When the reaction [C6H5O]* + MoCl5 → Cl* + [C6H5O]MoCl4 at a full inhibitor layer of phenol (bound by phenol + OH* → C6H5O* + H2O; 4.1 per nm²), less one molecule per cell, on amorphous SiO2 with 4.1 OH per nm² (1.45 nm² cell, gas at 10 Pa) is calculated with transition-state theory on optB88-vdW//r2SCAN+rVV10 (remark: not checked against measurements; an unconfirmed saddle; one patch of a glass that a learned potential made; the slab has a lower form; with estimated vibrations), the Arrhenius activation energy of the reaction from the adsorbed state at 400 °C is 1.49 eV, the lg(k/s⁻¹) for the reaction starting from the adsorbed state, 400 °C is 0.2, the log10 of the reverse rate constant in s⁻¹ at 400 °C is 2.7 and the lg of the reactive collision probability at the surface at 400 °C is -10.9. We ran transition-state theory on rev-vdW-DF2//r2SCAN+rVV10 on the reaction Hf(NMe2)4 → C8H23HfN4* + H* (by C-H scission; Hf(NMe2)4 = tetrakis(dimethylamido)hafnium) at a full inhibitor layer of FC6H4NH2 (bound by FC6H4NH2 → C6H5NF* + ½ H2; 2.7 per nm²), less one molecule per cell, on clean (110) facet of W (1.48 nm² supercell, gas pressure 10 Pa) (remark: not checked against measurements; with estimated vibrations) and found that its Arrhenius activation energy of the reaction from the adsorbed state at 250 °C is 0.22 eV, its lg(k/s⁻¹) for the reaction starting from the adsorbed state, 250 °C is 11.0, its log10 of the reverse rate constant in s⁻¹ at 250 °C is 4.4 and its lg of the reactive collision probability at the surface at 250 °C is -3.5. We ran transition-state theory on ωB97M-V//r2SCAN+rVV10 on the reaction Mo(PhEt)(PhEt·H)* + H2 → MoH(PhEt)* + PhEt·H2 on β-Si3N4(0001) with 6.0 OH and 6.0 NH per nm², carrying the product of O-H* + Mo(PhEt)2 → O-Mo(PhEt)(PhEt·H)* (1.50 nm² supercell, gas pressure 10 Pa) (remark: not checked against measurements; a higher saddle may lie on the way; a lower path may exist; the reference surface relaxed to a lower form; the slab has a lower form; the surface rearranged as it relaxed; with estimated vibrations) and found that its Arrhenius activation energy of the reaction from the adsorbed state at 250 °C is 1.33 eV, its lg(k/s⁻¹) for the reaction starting from the adsorbed state, 250 °C is -1.7, its log10 of the reverse rate constant in s⁻¹ at 250 °C is 10.0 and its lg of the reactive collision probability at the surface at 250 °C is -14.5. We ran transition-state theory on r2SCAN+rVV10 on the reaction Ru(EtCp)* + H2 → RuH(EtCp)* + H* (with that H on an atom that held the fragment) on TiN(111), with a full layer of O in the places of the next N, and H on one O in three, carrying the product of O-H* + Ru(EtCp)2 → O-Ru(EtCp)* + EtCpH (0.93 nm² supercell, gas pressure 10 Pa) (remark: not checked against measurements; the precursor's own reaction is doubtful; the reference surface relaxed to a lower form) and found that its Arrhenius activation energy of the reaction from the adsorbed state at 250 °C is 0.56 eV, its log₁₀ of the Arrhenius prefactor for the surface reaction starting from the adsorbed state, in s⁻¹, at 250 °C is 11.1, its lg(k/s⁻¹) for the reaction starting from the adsorbed state, 250 °C is 5.7 and its log10 of forward reaction events per site per second at 250 °C, disregarding the reverse reaction is -1.6. We ran transition-state theory on HSE06-D3(BJ)//r2SCAN+rVV10 on the reaction O-H* + LaCp3 → O-La(C5H5)2* + CpH (LaCp3 = tris(cyclopentadienyl)lanthanum) at a full inhibitor layer of butanethiol (bound by BuSH + OH* → C4H9S* + H2O; 3.3 per nm²) on amorphous HfO2 film surface with an areal OH density of 6.7/nm² (1.19 nm² supercell, gas pressure 10 Pa) (remark: not checked against measurements; one patch of a glass that a learned potential made; the inhibitors move aside, over an unknown barrier; with estimated vibrations) and found that its Arrhenius activation energy of the reaction from the adsorbed state at 250 °C is 1.90 eV, its lg(k/s⁻¹) for the reaction starting from the adsorbed state, 250 °C is -5.2, its log10 of the reverse rate constant in s⁻¹ at 250 °C is 9.0 and its lg of the reactive collision probability at the surface at 250 °C is -12.7. We ran transition-state theory on optB88-vdW//r2SCAN+rVV10 on the reaction [C6H6N]* + Si(OH)(OtBu)3 → OH* + [C6H6N]Si(OtBu)3* (Si(OH)(OtBu)3 = tris(tert-butoxy)(hydroxy)silane) at a full inhibitor layer of aniline (bound by aniline → C6H6N* + ½ H2; 2.6 per nm²) on clean (110) facet of Mo (1.54 nm² supercell, gas pressure 10 Pa) (remark: not checked against measurements; with estimated vibrations) and found that its Arrhenius activation energy of the reaction from the adsorbed state at 250 °C is 2.39 eV, its lg(k/s⁻¹) for the reaction starting from the adsorbed state, 250 °C is -10.9, its log10 of the reverse rate constant in s⁻¹ at 250 °C is -3.5 and its log10 of forward reaction events per site per second at 250 °C, disregarding the reverse reaction is -16.2. When the reaction C11H19O2* + H2 → Hthd + H* at a full inhibitor layer of 2,2,6,6-tetramethyl-3,5-heptanedione (enol) (bound by Hthd → C11H19O2* + ½ H2; 1.9 per nm²) on clean (0001) facet of Ru (1.57 nm² supercell, gas pressure 10 Pa) is calculated with transition-state theory on r2SCAN+rVV10 (remark: this method missed its lab check on layers' densities and losses; a barrierless path may exist), the Arrhenius activation energy of the reaction from the adsorbed state at 250 °C is 0.42 eV, the log₁₀ of the Arrhenius prefactor for the surface reaction starting from the adsorbed state, in s⁻¹, at 250 °C is 11.7, the lg(k/s⁻¹) for the reaction starting from the adsorbed state, 250 °C is 7.7, the log10 of the reverse rate constant in s⁻¹ at 250 °C is 6.4 and the lg of the reactive collision probability at the surface at 250 °C is -4.0. We ran transition-state theory on rev-vdW-DF2//r2SCAN+rVV10 on the reaction Ru(EtCp)2 → C14H17Ru* + H* (by C-H scission; Ru(EtCp)2 = bis(ethylcyclopentadienyl)ruthenium) at a full inhibitor layer of aniline (bound by aniline + OH* → C6H6N* + H2O; 2.7 per nm²) on a-MoO3 surface (4.1 OH nm⁻²) representing the native oxide of molybdenum (1.46 nm² supercell, gas pressure 10 Pa) (remark: not checked against measurements; from a constrained structure, not a true saddle; one patch of a glass that a learned potential made; with estimated vibrations) and found that its Arrhenius activation energy of the reaction from the adsorbed state at 250 °C is 1.53 eV, its lg(k/s⁻¹) for the reaction starting from the adsorbed state, 250 °C is -1.1, its log10 of the reverse rate constant in s⁻¹ at 250 °C is 3.3 and its log10 of forward reaction events per site per second at 250 °C, disregarding the reverse reaction is -8.4. When the reaction Mo(PhEt)2 → Mo(PhEt)* + PhEt (Mo(PhEt)2 = bis(ethylbenzene)molybdenum) on unpassivated a-Al2O3 slab without adsorbates (1.11 nm² supercell, gas pressure 10 Pa) is calculated with transition-state theory on rev-vdW-DF2//r2SCAN+rVV10 (remark: this method missed its lab check on sticking probabilities; a lower path may exist; crowded by its periodic images; from a constrained structure, not a true saddle; includes a rearrangement of the surface; one patch of a glass that a learned potential made; with estimated vibrations), the Arrhenius activation energy of the reaction from the adsorbed state at 250 °C is 1.36 eV and the lg(k/s⁻¹) for the reaction starting from the adsorbed state, 250 °C is -2.0. When the reaction C5H13O2Si* + H2O → C5H14O3Si + H* at a full inhibitor layer of trimethoxy(propyl)silane (bound by Si(nPr)(OMe)3 + H* → SiC5H13O2* + CH4O; 2.0 per nm²) on native oxide of tungsten, modeled as amorphous WO3 with 4.1 OH per nm² (1.46 nm² supercell, gas pressure 10 Pa) is calculated with transition-state theory on r2SCAN+rVV10 (remark: this method missed its lab check on layers' densities and losses; one patch of a glass that a learned potential made), the Arrhenius activation energy of the reaction from the adsorbed state at 250 °C is 0.88 eV, the log₁₀ of the Arrhenius prefactor for the surface reaction starting from the adsorbed state, in s⁻¹, at 250 °C is 10.6, the lg(k/s⁻¹) for the reaction starting from the adsorbed state, 250 °C is 2.1, the log10 of the reverse rate constant in s⁻¹ at 250 °C is 3.2, the kB T² d ln k_des/dT for the gaseous product at 250 °C is 1.07 eV and the log10(A_des / s⁻¹) for the gaseous product at 250 °C is 19.4.